The K interstitial in Si (Δμ<sub>i</sub> = 0 for all elements, relative to the elemental phases) was studied in r2SCAN with HSE06 band edges (remark: a lower state may be missing; not checked against measurements), where its defect formation energy E^f for a mid-gap Fermi level equals 4.34 eV and its most stable charge state with the Fermi level at midgap equals 1 e. Within r2SCAN meta-GGA, an O atom (bonded to 3 Zn; to 1 Ga and 3 Zn without the defect; 2.87 Å from the defect) at an O vacancy holding one H (charge -1; as H on metal; the missing O was bonded to 2 Ga and 2 Zn; nearest metals Ga at 1.1 Å, Ga at 1.7 Å, Zn at 2.5 Å, Ga at 3.2 Å and Zn at 3.4 Å) in amorphous Ga-Zn mixed oxide with a molar Ga-to-Zn ratio of 2:1 (remark: not checked against measurements; a learned potential made the glass; metals trap two of the electrons, and in HSE06 such forms are almost never as stable as charge +1; includes a lasting rearrangement of the glass; without the cell's charged background, about 0.2 eV higher per unit of positive charge; with the core hole its sign may differ) is found to have an initial-state contribution to the O 1s binding energy shift from the average over O atoms in the defect-free film of -1.18 eV and a defect-induced initial-state shift in the O 1s binding energy of the same atom of -0.56 eV. Within scalar-relativistic CCSD(T), an isolated pair of neutral O and Pd atoms (lowest electronic state found, relative to the separate atoms) (remark: not checked against measurements) is found to have an interatomic potential energy U(r) at r = 1.3 Å of 6.066 eV, an interatomic potential energy U(r) at r = 1.4 Å of 1.841 eV, an interatomic potential energy U(r) at r = 1.5 Å of -0.469 eV and an interatomic potential energy U(r) at r = 1.6 Å of -1.712 eV. Within r2SCAN+rVV10//rev-vdW-DF2, the reaction Ti(CH3CH(CH3)O)* + H* → Ti* + CH3CH(CH3)OH* on N/Ti-terminated TiN(100) (remark: this method puts whole depositions too far uphill) is found to have an energy of reaction with all species adsorbed separately of 1.91 eV. Within ωB97M-V//ωB97X-D3(BJ), the gas-phase dissociative electron attachment e⁻ + BCl3(OH2) → BCl2(OH2)⁻ (as loosely held pieces) + Cl (remark: not checked against measurements) is found to have a thermodynamic energy threshold E<sub>thr</sub> at 0 K of 3.41 eV. the formation of IrH(OH)Cl(CO)<sub>2</sub> from IrCl(CO)<sub>2</sub> and H<sub>2</sub>O by gas-phase oxidative addition was studied in ωB97X-D3(BJ), where its S(TS) − S(separated reactants) at 298 K and 1 bar on the singlet spin surface equals -160.2 J/(mol K) and its ΔZPVE from the separated reactants to the singlet TS equals 0.1 kJ/mol. An O atom (bonded to 3 In and 1 Zn; 2.88 Å from the defect) at an O vacancy holding two H (charge +2; as one H on metal and a hydroxyl; the missing O was bonded to 2 In, 1 Ga and 1 Zn; nearest metals Zn at 1.9 Å, In at 2.2 Å, Ga at 2.4 Å, In at 2.6 Å and Zn at 3.2 Å) in a-InGaZnO (In:Ga:Zn = 2:1:2) was studied in r2SCAN meta-GGA (remark: such values missed their lab check; a learned potential made the glass), where its NQCC C_Q for ¹⁷O equals 3.25 MHz and its η<sub>Q</sub> equals 0.38. The initial uptake of Hf(NO3)4 after the inhibitor acetylacetone (enol) (100 Pa; a full layer wherever it stays) on bare Cu(111) versus amorphous SiO2 with 4.1 OH per nm² (precursor at 10 Pa) was studied in transition-state theory on r2SCAN+rVV10 (no better than guessing on published processes) (remark: this method missed its lab check on sticking probabilities; first steps on ideal surfaces, not a film's selectivity; one patch of a glass that a learned potential made; the slab has a lower form; this approach missed its lab check on selectivity; uptake on Cu(111) may be too high), where its log10 of the uptake rate ratio of Cu(111) to SiO<sub>2</sub> at 250 °C equals 2.6 and its log10 of the uptake rate ratio of Cu(111) to SiO<sub>2</sub> at 350 °C equals 3.2. Within r2SCAN + harmonic transition-state theory, oxygen vacancy near the a-HfO<sub>2</sub>/a-Al<sub>2</sub>O<sub>3</sub> interface (1.9 Å into the amorphous HfO2 from interface 1, total charge +2, reaction: H in the O vacancy + H on a nearby anion → the vacancy + H2) (remark: one path at one site in one model; the reactants have a lower arrangement; only H's modes are counted; no tunnelling; not checked against measurements) is found to have a H/D KIE for the forward step at 125 °C of 3.1 and a H/D KIE for the forward step at 400 °C of 2.1. the gas-phase reaction Zr(NMe2)(OMe)3 → Zr(OMe)3 + NMe2 was studied in PBE0-D3(BJ) (remark: not checked against measurements), where its bond dissociation enthalpy, ΔH_298 equals 338.9 kJ/mol and its ΔS of reaction at T = 298 K and p = 1 bar equals 186 J/(mol K). Tricarbonyl(trimethylenemethane)ruthenium adsorbed on a full inhibitor layer of bis(dimethylamino)dimethylsilane (bound by SiMe2(NMe2)2 + H* → SiC4H12N* + C2H7N; 0.7 per nm²) on methylated amorphous SiO2 (a model of SiOCH), with 2.8 Si-CH3 and 1.4 OH per nm² (1.45 nm² cell) was studied in r2SCAN+rVV10 (remark: one patch of a glass that a learned potential made; the slab may have a lower form), where its shortest H–Si distance between the molecule and the surface (H in the molecule, Si in the surface) equals 2.91 Å, its h(Ru) of the precursor above the uppermost heavy atom of the unperturbed layer equals -0.1 Å and its total Bader charge of the adsorbed molecule equals -0.01 e. Within LAK on r2SCAN geometries, an O atom (bonded to 4 In at 2.10 to 2.27 Å) in amorphous In-Zn mixed oxide with a molar In-to-Zn ratio of 2:1 (defect-free, melt-quenched sample 1) (remark: such values missed their lab check; a learned potential made the glass) is found to have a NQCC C_Q for ¹⁷O of -1.70 MHz. The complex formed by In at the Zn position and Sn at the Zn position in ZnO (charge +1, atom: Sn with 4 O at 2.06 to 2.20 Å, part of the defect) was studied in HSE06 ΔSCF on r2SCAN geometries (remark: such values missed their lab check, which had only other elements), where its Sn 3d binding energy minus that of tin substituting for zinc in charge state +2 equals -2.14 eV. the third transition state in the aqueous cleavage of the Si-O bond of SiF3-OAs(OH)2 (a cluster model of arsenic-doped oxide) by water (helped by H3PO4) (3 further explicit waters, etchant at 1 mol/L, associative path; at this point: H transfer) was studied in B3LYP-D4/C-PCM, where its r(Si–O_leaving) equals 1.778 Å and its magnitude of the imaginary vibrational frequency equals 637 cm⁻¹. Within ωB97X-D3(BJ), an intermediate of the gas-phase insertion AlF3 + SiH2 → Al(SiH2F)F2 (singlet, with both the old and the new bonds) is found to have a ΔS with respect to the free reactants at 298 K and 1 bar of -137.8 J/(mol K) and a q<sub>Hirshfeld</sub> (first reactant fragment) of -0.16 e. MoO2Cl2 adsorbed on a full inhibitor layer of butanal (bound by butanal → C4H7O* + H*; 3.8 per nm²) on bare TiSi<sub>2</sub> (C54) (001) (in-plane cell area 1.57 nm², pressure of the gas 10 Pa) was studied in transition-state theory on optB88-vdW//r2SCAN+rVV10 (remark: not checked against measurements; other bonds change too; the reference layer relaxed to a lower form; the slab has a lower form; with estimated vibrations), where its log10 of the equilibrium site occupancy (fraction of sites) by the intact molecule at 400 °C, neglecting reactions equals -0.4. the gas-phase reaction GaH2I → GaH + HI was studied in transition-state theory on ωB97M-V//PBE0-D3(BJ) (remark: not checked against measurements), where its log10 of the high-pressure-limit rate constant in s⁻¹ at 200 °C equals -8.9, its log10 of the high-pressure-limit rate constant in s⁻¹ at 300 °C equals -4.9 and its log10 of the high-pressure-limit rate constant in s⁻¹ at 400 °C equals -2.1. Within r2SCAN-D4//ωB97X-D3(BJ), the gas-phase reaction WF6 + SiH(NH2)3 → WHF5 + SiF(NH2)3 (second reactant: a molecular model of a hydride on nitride; surface modeled: silicon nitride) (remark: not checked against measurements; part of the path wasn't followed, so the barrier may be higher) is found to have an activation enthalpy at 298 K relative to the separated reactants on the singlet surface of 39.4 kJ/mol. Within PBE0-D3(BJ), the gas-phase reaction In(allyl)3 → In(allyl)2 + allyl (remark: not checked against measurements) is found to have a bond dissociation enthalpy, ΔH_298 of 169.7 kJ/mol and a ΔS of reaction at T = 298 K and p = 1 bar of 180 J/(mol K). Within ωB97M(2)//PBE0-D3(BJ), the gas-phase reaction Al2Me6 → 2 AlMe3 is found to have a ΔH<sub>diss</sub>(298 K) of 82.4 kJ/mol. Within HSE06 on r2SCAN+rVV10 geometries, Ge-substituted Al<sub>0.67</sub>Sc<sub>0.33</sub>N in the rocksalt structure (cation-site occupancy: 6.25% Ge, 2.08% compensating vacancies) (unstressed, disorder represented by a single Al<sub>28</sub>Sc<sub>16</sub>Ge<sub>3</sub>N<sub>48</sub> quasirandom cell) (remark: not checked against measurements) is found to have a VBM position with the wurtzite VBM as zero, anion-aligned of 0.31 eV and a LUMO level relative to the wurtzite phase's LUMO, aligned at the anions of -0.92 eV. a 4-layer stack of H-MoTe2 in AbA BcB CbC BaB stacking (stacking notation starts at the bottom, capitals mark anions) was studied in r2SCAN+rVV10, where its interlayer gap d between layers 1 and 2 from the bottom, measured between facing atomic planes equals 3.567 Å, its interlayer gap d between layers 2 and 3 from the bottom, measured between facing atomic planes equals 3.523 Å and its interlayer gap d between layers 3 and 4 from the bottom, measured between facing atomic planes equals 3.570 Å. Pt on Si's site in 4H-SiC (P63mc) (4H polytype, hexagonal (h) Si site, charge -1, 3 unpaired electrons, no free-carrier scattering, averaged over directions) was studied in r2SCAN + T-matrix and Boltzmann transport (remark: this method missed its lab check on dopants that give free carriers; the defect's scattering is probably a little low; leaves out scattering by the defect's spin or reorientation; rough, as it's largely extrapolated to long waves), where its lattice part of the thermal conductivity at 300 K with 1 × 10²¹ defects per cm³ equals 36.0 W/m·K. the gas-phase reaction Al(N(CH3)2)2(iPr-amd) → AlH(N(CH3)2)(iPr-amd) + CH3NCH2 (iPr-amd: N,N'-diisopropylacetamidinate) was studied in transition-state theory on ωB97M-V//PBE0-D3(BJ) with Lindemann falloff (remark: this method missed its lab check on main-group rates), where its log10 of the rate constant in s⁻¹ at 300 °C in 100 Pa of N<sub>2</sub> equals -7.4. Within r2SCAN+rVV10//rev-vdW-DF2, the elementary step cyclo[C(C(CH<sub>2</sub>)<sub>2</sub>)CH(O)CHC(CH<sub>2</sub>)CHCH]* + O* -> cyclo[C(C(CH<sub>2</sub>)<sub>2</sub>)CH(O)CHC(CH)CHCH]* + OH* on the Ru(0001) surface (remark: the same calculation in rev-vdW-DF2 missed its lab check) is found to have an activation energy E<sub>a</sub> (reference: reactants adsorbed separately) of 2.17 eV. Within RPBE//r2SCAN+rVV10, the ligand transfer F* + SiCl4 → Cl* + SiFCl3, which hands Cl to a top Hf atom (originally bonded to 5 F and 3 O; already with 2 Cl in place of as many F; already 2.8 Å from its original site) on fluorinated m-HfO<sub>2</sub>(-111) with 18.3 F/nm² (1.31 nm² surface cell) (remark: not checked against measurements; the starting surface has a lower form; the surface is metastable, as it has a lower form) is found to have an E<sub>ads</sub> of the reactant prior to reaction (more negative = stronger binding) of 0.82 eV, a reaction energy to the adsorbed products, referenced to the separated reactants, excluding desorption of 0.35 eV and a reaction energy ΔE = E(separated products) − E(separated reactants), lowest-energy surface structure found of -0.15 eV. the aqueous cleavage of the Si-Si bond of Si(OH)3-SiH3 (a cluster model of silicon) by water (6 further explicit waters, in pure water, associative path) was studied in r2SCAN-D4/SMD//B3LYP-D4 (remark: this method missed its lab check), where its Gibbs free energy of the reactant complex relative to the separated reactants at 25 °C equals 3.7 kJ/mol, its relative Gibbs energy of the intermediate adduct (25 °C, separated reactants taken as zero) equals 62.7 kJ/mol, its ΔG(TS2) vs. separated reactants (Si-Si breaks, H transfer, 25 °C) equals 82.0 kJ/mol and its relative Gibbs energy of the post-reaction complex (25 °C, separated reactants as zero) equals -105.6 kJ/mol. the gas-phase dissociation CF3CH2 → CF3 + CH2 (parent molecule: 2,2,2-trifluoroethyl radical) was studied in ωB97M-V//ωB97X-D3(BJ) (remark: not checked against measurements), where its energy required to break the bond at T = 0 K equals 4.64 eV. the loss of I⁻ from SnFI on gas-phase electron attachment to leave neutral SnF was studied in CCSD(T)//ωB97X-D3(BJ) (remark: not checked against measurements), where its thermodynamic energy threshold E<sub>thr</sub> at 0 K equals -0.20 eV. CuAu<sub>3</sub> (Pm-3m) (structure optimized with r2SCAN) was studied in r2SCAN+SOC + Boltzmann transport with a constant mean free path (remark: the same calculation in r2SCAN missed its lab check), where its 295 K Hall concentration (unsigned, from the mean Hall coefficient) equals 8.39 ×10²² cm⁻³ and its ratio of Hall mobility to mean free path (in nm) at 295 K equals 0.673 cm²/(V s). W at the Ga position in GaAs was studied in r2SCAN with HSE06 band edges (remark: spin-orbit coupling matters here, and is left out; less sure for a partly filled d or f shell), where its (+/0) charge transition level above the VBM equals 0.89 eV, its (+/0) charge transition level below the CBM equals 0.46 eV, its (0/-) charge transition level above the VBM equals 1.24 eV and its (0/-) charge transition level below the CBM equals 0.12 eV. a freestanding ZrO<sub>2</sub> membrane with (110) faces and 2 cation layers, derived from the tetragonal P42/nmc polymorph (indexed with a = 3.6 Å, b = 3.6 Å, c = 5.2 Å, coverage of 2 H<sub>2</sub>O per 26 Å² on each surface) was studied in r2SCAN+rVV10 (remark: not checked against measurements), where its ⟨M–OH⟩ bond length for surface OH shared by 2 metal centers equals 2.23 Å and its mean net Bader charge of OH bridging 2 cations at the surface equals -0.69 e.